rev-vdW-DF2 predicts that Al(CH$_2$CHCH$_2$)Cl$_2$/NiAl(110) with mixed Al/Ni termination has a minimum bond length from adsorbed-species aluminum to surface nickel of 2.33 Å, a shortest Al(adsorbate)–Al(surface) bond length of 3.02 Å, a minimum bond length from adsorbed-species chlorine to surface aluminum of 2.51 Å, a longest intra-adsorbate C-C bond length of 1.46 Å, an Al–C bond distance in the adsorbate of 2.02 Å and a max. Al-Cl bond length (adsorbate) of 2.30 Å.
rev-vdW-DF2 predicts that the Al(CH$_3$)$_3$ adsorbate on Ni(111) (remark: some starts fell apart, so it may be short-lived) has a minimum bond length from adsorbed-species aluminum to surface nickel of 2.37 Å, a minimum bond length from adsorbed-species carbon to surface nickel of 2.07 Å and a max. Al-C bond length (adsorbate) of 2.23 Å.